DFT results

amorphous SiO2 with 1.4 free OH per nm², etch step (*O)3Si(OH) + HCl(g) → (*O)2SiCl(OH) + *OH (HCl breaking the Si-O back bond), at the Si that starts bonded to O at 1.62, O at 1.63, O at 1.65 and O at 1.66 Å, whose 1.66 Å bond breaks, 1.45 nm² cell
functional: rev-vdW-DF2//r²SCAN+rVV10
remark: not checked against measurements; one patch of a glass that a learned potential made; one site of one small amorphous model; the surface is metastable, as it has a lower form
energy of adsorption before reaction (negative = favourable): -0.37 eV
E$_{rxn}$ (product minus isolated reactants): -1.17 eV

bare ZnO(10-10) in the wurtzite structure, ordered monolayer of the phosphonic acid C6H2F5O3P (R-PO(OH)2 → RPO3H* + H*, R = pentafluorophenyl, H* on a surface anion), molecules packed at 2.98 per nm², 1 to a cell
functional: optB88-vdW on rev-vdW-DF2 geometries
remark: this kind of calculation missed its lab check; such changes were mostly too negative
work function shift ΔΦ on coating (vacuum-level step, excluding band bending): 0.94 eV

Mg3CdTe4 (P-43m), W on Cd's site, an ordered alloy
functional: HSE06 hybrid DFT
photoluminescence linewidth at 300 K for recombination of a valence-band hole with the defect in charge state 0: 0.31 eV

Si(111) with one H on every top Si atom and 3.5 per nm² of further H added, recoil ejection of H from the surface, outermost H atom with 1 H-Si bond to the surface, recoil along the outward surface normal, 1.15 nm² cell, 0 K
functional: r2SCAN meta-GGA
initial length of the H–Si bond to the surface: 1.48 Å
QTAIM charge of the kicked H atom prior to the kick: -0.61 e

H abstraction from N$_{2}$H$_{4}$* forming NH$_{2}$NH* and H* on Ir(111) functionalized with 3.1 acac per nm², 1.61 nm² cell, acac: acetylacetonate
functional: harmonic transition-state theory on rev-vdW-DF2
remark: this method missed its lab check on clean surfaces' barriers; the layer has a lower arrangement that the search missed; the barrier may be too high, as the path starts above the reactants' lowest state; the search may have missed a lower arrangement of the layer; any barrier to entering the layer is left out
log10 of the reactive sticking probability at 300 °C, assuming no blocking by the layer: 0.0

diamond-cubic Ge, vacancy next to In on a lattice site (V$_{Ge}$–In$_{Ge}$), at the measured lattice, charge -3, atom: Ge with 3 Ge at 2.46 to 2.49 Å and 1 In at 2.83 Å, 2.2 Å from the defect
functional: r²SCAN ΔSCF
remark: such values missed their lab check; one k-point can split like atoms by about 0.3 eV
Ge 2p core-level binding energy shift from the defect-free crystal: -1.09 eV
initial-state component of the germanium 2p XPS chemical shift, referenced to the defect-free host: -1.01 eV
final-state contribution to the Ge 2p core-level shift relative to the perfect crystal: -0.08 eV

monoclinic HfO$_{2}$, La substitutional on Hf (La$_{Hf}$), charge +2, spin 3/2, about C1 symmetry, nucleus: Hf with 7 O at 2.00 to 2.31 Å, 7.45 Å from the atom with the most spin
functional: DD-PBE0 on HSE06 geometries
remark: a lower, rearranged state exists
atomic spin population (Voronoi partitioning): -0.013 electrons

sapphire (Al$_{2}$O$_{3}$), In substitutional on Al (In$_{Al}$), total magnetic moment 0 μB for q = 0 and 1 μB for q = -1
functional: DD-r²SCAN
remark: one charge is never the lowest (negative U); such values missed their lab check
energy released on relaxing charge state 0 from the equilibrium geometry of charge state -1 to its own: 1.74 eV
Huang-Rhys parameter for charge state 0, from the relaxed geometry of charge state -1: 37
effective mode energy in charge state 0, one-dimensional 0/-1 configuration coordinate: 41 meV
effective mode energy in charge state -1, one-dimensional 0/-1 configuration coordinate: 40 meV
photoluminescence linewidth at 0 K for recombination of a valence-band hole with the defect in charge state -1: 0.72 eV

clean AlN(10-10) surface, ordered monolayer of the sulfonic acid C10H5F17O3S (R-SO3H → RSO3* + H*, R = 1H,1H,2H,2H-perfluorodecyl, H* on a surface anion), molecules packed at 2.16 per nm², 1 to a cell
functional: r²SCAN+rVV10 on rev-vdW-DF2 geometries
remark: not checked against measurements
SAM formation energy per molecule vs the unfunctionalized surface and gas-phase precursor (negative if exothermic): -6.05 eV

Ti_Si in the a-HfO$_{2}$/a-SiO$_{2}$ stack between TiN(001) contacts with 1.7 excess O per nm², 2.8 Å from the electrode's outer plane at interface 2 (with the amorphous SiO2), at a site bonded to 4 O, 8.6×10¹³ per cm²
functional: r2SCAN meta-GGA
remark: one site in one model
Bader charge transfer from defect to electrode, in electrons gained by the electrode: 0.02
shortest bond length of the Ti atom, to O: 1.720 Å
Bader charge on Ti: 2.25 e

bare Pd(111) surface, Ge atom (in GeH; bonded to H, and to 3 Pd of the surface) of reacted GeH4 (split into GeH (on Pd) and 3 × H (on Pd)), coverage = 0.95/nm2
functional: r²SCAN on r²SCAN+rVV10 geometries
remark: other products may be lower
Bader charge on Ge in the ground state: 0.82 e
net Bader charge of the core-ionized germanium atom, core-hole charge included: 0.52 e
gain in QTAIM electron population of the adsorbate due to the core hole (exaggerates the charge transfer): 1.23

GaMe3 adsorbed on bare 4H-SiC(11-20), molecularly adsorbed at 0.93 per nm²
functional: r²SCAN+rVV10 in VASP
remark: this method missed its lab check; partly dissociated, with a bond stretched by over 18%; at best metastable, as a reacted form is lower in r2SCAN+rVV10
E$_{slab}$+ads − E$_{slab}$ − E$_{ads}$,free: -2.66 eV